First-principles data

Crystal & Symmetry & System & Theory & Remark & Result \\
\hline
diamond cubic silicon & Fd$\bar{3}$m, No. 227 & Au$_{Si}$, charge state -1, free-carrier scattering neglected, defect concentration 1 × 10²⁰ cm⁻³ & r²SCAN + T-matrix and Boltzmann transport & this method missed its lab check on dopants that give free carriers; rough, as its electronic state depends on the k-points; sensitive to a small gap between the defect's levels & mode-averaged phonon-defect scattering rate at 1 THz with only the interatomic force constants (IFCs) perturbed 1.1 ns⁻¹; mode-averaged phonon-defect scattering rate at 1.5 THz with only the interatomic force constants (IFCs) perturbed 8.0 ns⁻¹; mode-averaged phonon-defect scattering rate at 2 THz with only the interatomic force constants (IFCs) perturbed 54 ns⁻¹; mode-averaged phonon-defect scattering rate at 3 THz with only the interatomic force constants (IFCs) perturbed 240 ns⁻¹; mode-averaged phonon-defect scattering rate at 4 THz with only the interatomic force constants (IFCs) perturbed 140 ns⁻¹; mode-averaged phonon-defect scattering rate at 6 THz with only the interatomic force constants (IFCs) perturbed 94 ns⁻¹ \\
3C-SiC & F-43m & Ga on Si's site, charge -1, no free-carrier scattering, 1e20 defects/cm³ & PBEsol (partly with r²SCAN force constants) + T-matrix and Boltzmann transport & the same calculation in r2SCAN missed its lab check on dopants that give free carriers; the defect's scattering is probably a little low & mode-averaged phonon-defect scattering rate at 2 THz with only the interatomic force constants (IFCs) perturbed 0.010 ns⁻¹; mode-averaged phonon-defect scattering rate at 3 THz with only the interatomic force constants (IFCs) perturbed 0.053 ns⁻¹; mode-averaged phonon-defect scattering rate at 4 THz with only the interatomic force constants (IFCs) perturbed 0.23 ns⁻¹; mode-averaged phonon-defect scattering rate at 6 THz with only the interatomic force constants (IFCs) perturbed 3.3 ns⁻¹; mode-averaged phonon-defect scattering rate at 8 THz with only the interatomic force constants (IFCs) perturbed 29 ns⁻¹; mode-averaged phonon-defect scattering rate at 12 THz with only the interatomic force constants (IFCs) perturbed 25 ns⁻¹ \\